First-principles data

PBEsol gives the band of the antisymmetric Si-O stretch of O bonded to two Si (one mode per cell) at the reacting site after the step SiMe3(NMe2) → SiMe3* + NMe2* on bare α-quartz SiO2(0001), closed by siloxane bridges (1.4 nm² cell) (remark: not checked against measurements; the product may have lower forms; rough, from few k-points) an absolute IR intensity A per cell (E ∥ surface, both directions summed) of 240 km/mol.